Simulation summary

Crystal	Space group	System	Functional	Remark	Result
HfN	Fm-3m	free-standing 1.05 nm diameter [110] nanowire, 24 atoms per repeat, as Hf12N12, 300 K, current along the wire	DFT (r2SCAN)	not checked against measurements; magnetic here, unlike the bulk, perhaps spuriously	ballistic conductance 3.71 G₀; ballistic conductance per cross-sectional area 0.334 ×10¹⁵ S/m²; ratio to the bulk's ballistic conductance per area 0.289; ratio to the bulk's conductivity (at the same constant relaxation time) 0.137; share of the ballistic conductance in the majority spin channel 40 %
tetragonal titanium trialuminide	I4/mmm	freestanding [001]-oriented nanowire, 1.06 nm in diameter,, D022 structure, 48 atoms per repeat, as Al36Ti12, 300 K, current along the wire	PBEsol on rescaled r2SCAN geometries	not checked against measurements; partly reconstructed from the ideal cut; functionals differ widely on its moments	ballistic conductance 3.94 G₀; ballistic conductance per cross-sectional area 0.349 ×10¹⁵ S/m²; ratio to the bulk's ballistic conductance per area 0.697; ratio to the bulk's conductivity (at the same constant relaxation time) 0.466; share of the ballistic conductance in the majority spin channel 46 %
Cu2Al3	P-3m1	free-standing 0.48 nm diameter [10-10] nanowire, 9 atoms per repeat, as Al5Cu4, 300 K, current along the wire	PBEsol on rescaled r2SCAN geometries	not checked against measurements; partly reconstructed from the ideal cut	ballistic conductance 2.00 G₀; ballistic conductance per cross-sectional area 0.843 ×10¹⁵ S/m²; ratio to the bulk's ballistic conductance per area 1.43; ratio to the bulk's conductivity (at the same constant relaxation time) 1.10
orthorhombic zirconium disilicide	Cmcm	freestanding [100]-oriented nanowire, 1.32 nm in diameter,, 30 atoms per repeat, as Zr10Si20, 300 K, current along the wire	PBEsol on rescaled r2SCAN geometries	not checked against measurements; partly reconstructed from the ideal cut	ballistic conductance (Fermi level shifted by -0.2 eV) 4.82 G₀; ballistic conductance (Fermi level shifted by -0.1 eV) 3.29 G₀; ballistic conductance (Fermi level shifted by +0.1 eV) 4.92 G₀; ballistic conductance (Fermi level shifted by +0.2 eV) 5.76 G₀
trigonal Ni<sub>2</sub>Al<sub>3</sub>	P-3m1	freestanding [10-10]-oriented nanowire, 0.47 nm in diameter,, 9 atoms per repeat, as Al5Ni4, 300 K, current along the wire	DFT (r2SCAN)	not checked against measurements; partly reconstructed from the ideal cut; magnetic here, unlike the bulk, perhaps spuriously; functionals differ widely on its moments; its moments gain little, and may vanish with more k-points; very sensitive to the Fermi level	ballistic conductance 1.59 G₀; ballistic conductance per cross-sectional area 0.704 ×10¹⁵ S/m²; ratio to the bulk's ballistic conductance per area 1.22; ratio to the bulk's conductivity (at the same constant relaxation time) 0.826; share of the ballistic conductance in the majority spin channel 46 %
tetragonal Os<sub>2</sub>Al<sub>3</sub>	I4/mmm	freestanding [100]-oriented nanowire, 0.47 nm in diameter,, 4 atoms per repeat, as Al2Os2, 300 K, current along the wire	RPBE on rescaled r2SCAN geometries	not checked against measurements; the relaxation wasn't fully converged	ballistic conductance (Fermi level shifted by -0.2 eV) 2.98 G₀; ballistic conductance (Fermi level shifted by -0.1 eV) 2.94 G₀; ballistic conductance (Fermi level shifted by +0.1 eV) 3.40 G₀; ballistic conductance (Fermi level shifted by +0.2 eV) 3.75 G₀
cubic zirconium nitride	Fm-3m	freestanding [110]-oriented nanowire, 1.07 nm in diameter,, 24 atoms per repeat, as Zr12N12, 300 K, current along the wire	PBEsol on rescaled r2SCAN geometries	not checked against measurements; another spin state competes	ballistic conductance (Fermi level shifted by -0.2 eV) 4.72 G₀; ballistic conductance (Fermi level shifted by -0.1 eV) 5.79 G₀; ballistic conductance (Fermi level shifted by +0.1 eV) 4.94 G₀; ballistic conductance (Fermi level shifted by +0.2 eV) 4.80 G₀
cubic trimolybdenum silicide	Pm-3n	freestanding [110]-oriented nanowire, 0.43 nm in diameter,, 7 atoms per repeat, as Mo5Si2, 300 K, current along the wire	PBEsol on rescaled r2SCAN geometries	not checked against measurements; functionals differ widely on its moments	ballistic conductance (Fermi level shifted by -0.2 eV) 0.0372 G₀; ballistic conductance (Fermi level shifted by -0.1 eV) 0.0008 G₀; ballistic conductance (Fermi level shifted by +0.1 eV) 0.0012 G₀; ballistic conductance (Fermi level shifted by +0.2 eV) 0.0541 G₀
Ta2N	P-3m1	free-standing 0.62 nm diameter [10-10] nanowire, 12 atoms per repeat, as Ta8N4, 300 K, current along the wire	PBEsol + non-self-consistent spin-orbit coupling on rescaled r2SCAN geometries	not checked against measurements; run without spin, though it may be magnetic	ballistic conductance 3.24 G₀; ballistic conductance per cross-sectional area 0.841 ×10¹⁵ S/m²; ratio to the bulk's ballistic conductance per area 1.28; ratio to the bulk's conductivity (at the same constant relaxation time) 0.505
Al3Ir	P63/mmc	free-standing 0.45 nm diameter [0001] nanowire, 8 atoms per repeat, as Al6Ir2, 300 K, current along the wire	PBEsol on rescaled r2SCAN geometries	not checked against measurements; partly reconstructed from the ideal cut; run without spin, though it may be magnetic	ballistic conductance 2.55 G₀; ballistic conductance per cross-sectional area 1.25 ×10¹⁵ S/m²; ratio to the bulk's ballistic conductance per area 3.19; ratio to the bulk's conductivity (at the same constant relaxation time) 3.98
W2N	I41/amd	free-standing 0.46 nm diameter [100] nanowire, 6 atoms per repeat, as W4N2, 300 K, current along the wire	PBEsol on rescaled r2SCAN geometries	not checked against measurements; very sensitive to the Fermi level; run without spin, though it may be magnetic	ballistic conductance (Fermi level shifted by -0.2 eV) 3.00 G₀; ballistic conductance (Fermi level shifted by -0.1 eV) 2.75 G₀; ballistic conductance (Fermi level shifted by +0.1 eV) 1.99 G₀; ballistic conductance (Fermi level shifted by +0.2 eV) 2.09 G₀
hexagonal rhenium	P6<sub>3</sub>/mmc	freestanding [2-1-10]-oriented nanowire, 1.25 nm in diameter,, 23 atoms per repeat, 300 K, current along the wire	RPBE on rescaled r2SCAN geometries	not checked against measurements	ballistic conductance 18.7 G₀; ballistic conductance per cross-sectional area 1.16 ×10¹⁵ S/m²; ratio to the bulk's ballistic conductance per area 1.06; ratio to the bulk's conductivity (at the same constant relaxation time) 0.820
cubic tantalum carbide	Fm-3m	freestanding [100]-oriented nanowire, 0.44 nm in diameter,, 6 atoms per repeat, as Ta3C3, 300 K, current along the wire	PBEsol + non-self-consistent spin-orbit coupling on rescaled r2SCAN geometries	not checked against measurements; very sensitive to the Fermi level	ballistic conductance (Fermi level shifted by -0.2 eV) 1.00 G₀; ballistic conductance (Fermi level shifted by -0.1 eV) 1.00 G₀; ballistic conductance (Fermi level shifted by +0.1 eV) 1.93 G₀; ballistic conductance (Fermi level shifted by +0.2 eV) 2.73 G₀
cubic Al<sub>2</sub>Sc	Fd-3m	freestanding [110]-oriented nanowire, 0.46 nm in diameter,, 5 atoms per repeat, as Al3Sc2, 300 K, current along the wire	RPBE on rescaled r2SCAN geometries	not checked against measurements	ballistic conductance 0.933 G₀; ballistic conductance per cross-sectional area 0.420 ×10¹⁵ S/m²; ratio to the bulk's ballistic conductance per area 0.787; ratio to the bulk's conductivity (at the same constant relaxation time) 0.452; share of the ballistic conductance in the majority spin channel 16 %
OsAl	Pm-3m	free-standing 0.57 nm diameter [111] nanowire, 10 atoms per repeat, as Al5Os5, 300 K, current along the wire	DFT (r2SCAN)	not checked against measurements; partly reconstructed from the ideal cut; magnetic here, unlike the bulk, perhaps spuriously; functionals differ widely on its moments	ballistic conductance (Fermi level shifted by -0.2 eV) 2.79 G₀; ballistic conductance (Fermi level shifted by -0.1 eV) 2.25 G₀; ballistic conductance (Fermi level shifted by +0.1 eV) 2.14 G₀; ballistic conductance (Fermi level shifted by +0.2 eV) 2.32 G₀
PdSi	Pnma	free-standing 0.87 nm diameter [010] nanowire, 14 atoms per repeat, as Pd7Si7, 300 K, current along the wire	PBEsol + non-self-consistent spin-orbit coupling on rescaled r2SCAN geometries	not checked against measurements	ballistic conductance 3.99 G₀; ballistic conductance per cross-sectional area 0.520 ×10¹⁵ S/m²; ratio to the bulk's ballistic conductance per area 1.06; ratio to the bulk's conductivity (at the same constant relaxation time) 0.578
OsSi	Pm-3m	free-standing 1.18 nm diameter [110] nanowire, 36 atoms per repeat, as Os18Si18, 300 K, current along the wire	PBEsol on rescaled r2SCAN geometries	not checked against measurements; functionals differ widely on its moments; its moments gain little, and may vanish with more k-points	ballistic conductance (Fermi level shifted by -0.2 eV) 7.34 G₀; ballistic conductance (Fermi level shifted by -0.1 eV) 9.17 G₀; ballistic conductance (Fermi level shifted by +0.1 eV) 7.98 G₀; ballistic conductance (Fermi level shifted by +0.2 eV) 6.06 G₀
cubic platinum dialuminide	Fm-3m	freestanding [110]-oriented nanowire, 0.46 nm in diameter,, 4 atoms per repeat, as Al3Pt, 300 K, current along the wire	RPBE on rescaled r2SCAN geometries	not checked against measurements	ballistic conductance 3.97 G₀; ballistic conductance per cross-sectional area 1.83 ×10¹⁵ S/m²; ratio to the bulk's ballistic conductance per area 2.11; ratio to the bulk's conductivity (at the same constant relaxation time) 1.52
cubic purple plague	Fm-3m	freestanding [110]-oriented nanowire, 0.47 nm in diameter,, 4 atoms per repeat, as Al3Au, 300 K, current along the wire	PBEsol + non-self-consistent spin-orbit coupling on rescaled r2SCAN geometries	not checked against measurements; partly reconstructed from the ideal cut	ballistic conductance 2.96 G₀; ballistic conductance per cross-sectional area 1.35 ×10¹⁵ S/m²; ratio to the bulk's ballistic conductance per area 2.03; ratio to the bulk's conductivity (at the same constant relaxation time) 1.93
trigonal Pt<sub>2</sub>Al<sub>3</sub>	P-3m1	freestanding [0001]-oriented nanowire, 0.62 nm in diameter,, 10 atoms per repeat, as Al6Pt4, 300 K, current along the wire	PBEsol on rescaled r2SCAN geometries	not checked against measurements; gapped, so only thermal carriers conduct and the value is very unsure	ballistic conductance 0.117 G₀; ballistic conductance per cross-sectional area 0.0295 ×10¹⁵ S/m²; ratio to the bulk's ballistic conductance per area 0.0895; ratio to the bulk's conductivity (at the same constant relaxation time) 0.0434
orthorhombic hafnium disilicide	Cmcm	freestanding [100]-oriented nanowire, 0.58 nm in diameter,, 6 atoms per repeat, as Hf2Si4, 300 K, current along the wire	PBEsol on rescaled r2SCAN geometries	not checked against measurements	ballistic conductance 3.48 G₀; ballistic conductance per cross-sectional area 1.03 ×10¹⁵ S/m²; ratio to the bulk's ballistic conductance per area 2.74; ratio to the bulk's conductivity (at the same constant relaxation time) 1.76; share of the ballistic conductance in the majority spin channel 43 %
trigonal Pd<sub>2</sub>Al<sub>3</sub>	P-3m1	freestanding [2-1-10]-oriented nanowire, 0.49 nm in diameter,, 5 atoms per repeat, as Al3Pd2, 300 K, current along the wire	DFT (r2SCAN)	not checked against measurements; partly reconstructed from the ideal cut	ballistic conductance 3.00 G₀; ballistic conductance per cross-sectional area 1.23 ×10¹⁵ S/m²; ratio to the bulk's ballistic conductance per area 2.29; ratio to the bulk's conductivity (at the same constant relaxation time) 2.51